First-principles data

With r²SCAN, we obtain for CoPd2 in No. 139 a log moment slope with log volume of -0.01 and a hydrostatic bulk modulus of 174 GPa.